First-principles data

Q: What does PET-OMat-S (machine-learned potential) give for Co4YCeSi4 in C2/m, monoclinic?
A: The lowest optical phonon at the zone centre (negative if imaginary) is 110.8 cm⁻¹.